[transition-state theory on HSE06-D3(BJ)//r2SCAN+rVV10] (101) surface of α-cristobalite SiO2 with 4.9 single Si-OH groups per nm², RuO4 adsorbed, 1.63 nm² supercell, gas pressure 10 Pa (remark: not checked against measurements): base-10 logarithm of the equilibrium fractional coverage of the intact adsorbate at 250 °C, without reactions = -7.4